With r2SCAN+rVV10, we obtain for AcSAt (R3̄m) a calculated monolayer bandgap Eg of 3.27 eV, a calculated lowest single-layer direct bandgap of 3.56 eV and a calculated monolayer band gap with spin-orbit coupling of 2.80 eV. With r2SCAN+rVV10, we obtain for SnMnSe₄ (C2/m) a calculated monolayer bandgap Eg of 0.00 eV. With HSE, we obtain for ZrSeS (Pmn21) a calculated monolayer bandgap Eg of 1.30 eV. With HSE, we obtain for C₁₂H₁₂CaN₂O₈ (P2₁/c) a calculated monolayer bandgap Eg of 3.94 eV. With HSE, we obtain for YAsS₄ (P1̄) a calculated monolayer bandgap Eg of 2.80 eV. With HSE, we obtain for MgCa₃Br₈ (R3̄m) a calculated monolayer bandgap Eg of 5.80 eV. With HSE, we obtain for VRh₂Te₆ (C2/m) a calculated monolayer bandgap Eg of 0.07 eV. With r2SCAN+rVV10, we obtain for PuCl2 (P-3m1) a calculated monolayer bandgap Eg of 0.07 eV, a calculated minimum spin-conserving direct band gap of the monolayer of 0.26 eV and a calculated monolayer band gap with spin-orbit coupling of 0.21 eV. Calculations on BaBi2O4 (R-3m) with r2SCAN+rVV10 yield a calculated monolayer bandgap Eg of 3.24 eV, a calculated lowest single-layer direct bandgap of 3.49 eV and a calculated monolayer band gap with spin-orbit coupling of 2.94 eV. Calculations on HfPoSe₄ (P2/m) with r2SCAN+rVV10 yield a calculated monolayer bandgap Eg of 1.71 eV, a calculated lowest single-layer direct bandgap of 1.76 eV and a calculated monolayer band gap with spin-orbit coupling of 1.05 eV. With r2SCAN+rVV10, we obtain for La₂PBr₂ (P3̄m1) a calculated monolayer bandgap Eg of 0.00 eV. With r2SCAN+rVV10, we obtain for Au₂O₇Se₂ (Pba2) a calculated monolayer bandgap Eg of 1.79 eV. With HSE, we obtain for vanadium(IV) sulfide (VS₂) (P6₃/mmc) a calculated monolayer bandgap Eg of 0.91 eV. With r2SCAN+rVV10, we obtain for gadolinium triiodide (GdI₃) (R3̄) a calculated monolayer bandgap Eg of 2.73 eV, a calculated lowest single-layer direct bandgap of 2.74 eV and a calculated monolayer band gap with spin-orbit coupling of 2.22 eV. With HSE, we obtain for Na₂RuO₆H₆ (P3̄) a calculated monolayer bandgap Eg of 2.75 eV. With HSE, we obtain for CrScCl₆ (C2) a calculated monolayer bandgap Eg of 4.25 eV.